Simulation summary

Cu3IrPt2 [P3m1] by DFT-PBE => volume 13.9 Å³/atom
GaInN3Sc [Pc], (2+2) SL by DFT-PBE (remark: doubtful: the cell isn't fully relaxed) => volume 14.2 Å³/atom